Computed values

Crystal  Symmetry  System  Method  Long-wave refractive index by independent particles on HSE06's bands  Long-wave birefringence by independent particles on HSE06's bands
AgMgGaSe3  C2221  wavelength: 520  HSE06 with independent particles, at long wavelengths  2.38  0.051